Formula & Symmetry & Functional & Result \\
\hline
ScAs$_3$S$_6$ & R3 & r2SCAN+rVV10 & mean atomic volume 26.2 Å³ per atom \\
TaV$_2$C$_2$ & Fddd & r2SCAN & magnetic moment per atom 0.00 μ_B/atom \\